Task: estimate the B3LYP-D4/C-PCM with 12 explicit outer waters result for [Bi(C2H8N2)2(H2O)4]3+ (solvent: water) (dodecahedral, singlet, ligand bound by 4 amine N; ligand, in any protonation state: ethylenediamine).
Answer: dav(Bi–N_amine) 2.474 Å, average bismuth–water bond length 2.774 Å, nHB donated to outer-shell waters 9 and number of hydrogen bonds donated to the solute by outer-shell water molecules 3

Task: estimate the r²SCAN+rVV10 result for the etch step *Zn + *OH + HF(g) + NH3(g) → *Zn-F + H2O(g) + NH3(g) (HF turning OH into H2O, with NH3 as the proton's relay) on hydroxylated (0001) surface of wurtzite ZnO, with bridging OH at 5.6 nm⁻² (1.08 nm² cell) (remark: the polar slab has an unscreened field; the saddle covers only a later part of the step; charges from the smooth valence density).
Answer: Bader charge QB (reacting O, TS) -1.29 e, Bader charge QB (reacting F, TS) -0.80 e and Bader charge QB (reacting N, TS) -1.36 e

Q: What does r²SCAN on HSE06 geometries give for aluminum substituting for zirconium complexed with chlorine substituting for oxygen in baddeleyite (ZrO2) (charge -1, spin 1/2, on the O site with 3 Zr at a mean 2.09 Å, about C1 symmetry, nucleus: Al with 5 O at 1.82 to 2.03 Å and 1 Cl at 2.33 Å, part of the defect, 4.64 Å from the atom with the most spin)?
A: The N↑ − N↓ in the atom's Voronoi cell is 0.000 electrons.

Task: estimate the r²SCAN result for an In atom (bonded to 5 O; 2.66 Å from the defect) at interstitial H (charge +1; as a hydroxyl; nearest metals Zn at 2.5 Å, In at 2.6 Å, In at 2.7 Å, In at 3.1 Å and Zn at 3.1 Å) in indium zinc oxide (amorphous, 2 In per 1 Zn) (remark: such values missed their lab check, which had only other elements; a learned potential made the glass; includes a lasting rearrangement of the glass).
Answer: indium-115 quadrupolar coupling C_Q 212 MHz and ηQ 0.60

Task: estimate the PBEsol ΔSCF on HSE06 geometries result for an O atom (bonded to 2 Si at 1.62 to 1.63 Å with an angle of 149°; 2.7 Å from the defect's centre; at the Si0.75Ge0.25/SiO2 interface at the channel's lower face) at a Si dangling bond (backed by two Ge and one O) with added CH3 (charge 0; 1.1 Å into the amorphous SiO2 from the Si0.75Ge0.25/SiO2 interface at the channel's lower face) in a stack of HfO2/SiO2 on strained Si0.75Ge0.25(001) with the in-plane lattice constant of Si (remark: atoms' shifts narrowly missed their lab check; one small model of the interface; the alloy is an ordered stand-in).
Answer: O 1s XPS peak shift on the binding-energy scale, measured from the mean position inside the defect-free amorphous SiO2 covering the top of the channel -1.24 eV, initial-state contribution to the O 1s core-level shift, referenced to the mean line in the defect-free amorphous SiO2 on the channel's upper face -0.26 eV and final-state contribution to the O 1s core-level shift, referenced to the mean line in the defect-free amorphous SiO2 on the channel's upper face -0.98 eV

Task: estimate the r²SCAN ΔSCF result for a magnesium substitutional complexed with a tin substitutional in diamond (C) (charge -2, atom: C with 2 C at 1.42 Å, 1 Mg at 1.81 Å and 1 Sn at 2.04 Å, 1.7 Å from the defect) (remark: such values missed their lab check; one k-point can split like atoms by about 0.3 eV).
Answer: C 1s BE shift vs. pristine crystal -6.86 eV, initial-state contribution to the C 1s core-level shift relative to the perfect crystal -6.38 eV and final-state contribution to the C 1s core-level shift relative to the perfect crystal -0.48 eV

Task: estimate the harmonic transition-state theory on r²SCAN+rVV10//rev-vdW-DF2 result for the reaction Ru(Me-amd)2(CO)2* → Ru(Me-amd)(CO)2* + Me-amd* on Ru(10-15) precovered with 5.9 Al per nm² (1.69 nm² cell, Me-amd: N,N'-dimethylacetamidinate) (remark: the same calculation in rev-vdW-DF2 missed its lab check on clean surfaces' barriers; DFT didn't follow the whole path; may be too fast, as any rise to the separated fragments isn't counted).
Answer: log10 of the forward rate constant in s⁻¹ at 200 °C 12.5, log10 of the forward rate constant in s⁻¹ at 300 °C 12.6, log10 of the forward rate constant in s⁻¹ at 400 °C 12.7 and log10 of the fraction of gas-phase collisions with the surface that lead to reaction at 300 °C 0.0

Q: What does r²SCAN molecular dynamics give for one impact of a neutral 50 eV Ar atom on bare monoclinic HfO2(-111) (incident at 75° from the normal, on a line that passes 1.67 Å from Hf 0.9 Å below the top and 1.94 Å from O 0.4 Å below the top, slab at 0 K, depths below the host's highest atom, negative above it) (remark: one trajectory, not a mean)?
A: The shortest projectile–atom distance in the 25.9 fs snapshot is 2.89 Å, the shortest projectile–atom distance in the 30.1 fs snapshot is 3.07 Å, the shortest projectile–atom distance in the 55.3 fs snapshot is 2.23 Å, the shortest projectile–atom distance in the 61.4 fs snapshot is 1.95 Å, the shortest projectile–atom distance in the 77.2 fs snapshot is 2.30 Å and the shortest projectile–atom distance in the 107.4 fs snapshot is 2.73 Å.